| Formula | Symmetry | Functional | Remark | net magnetic moment μ [Bohr magnetons per atom] |
|---|---|---|---|---|
| LaCuSiH | P3m1 | r2SCAN+rVV10 | - | 0.00 |
| CuNbO3 | C2/m | r2SCAN+rVV10 | - | 0.00 |
| Nd3ZrSb5 | P63/mcm | r2SCAN | 4f moments left out | 0.00 |
| NaYPd2 | Fm-3m | r2SCAN | - | 0.00 |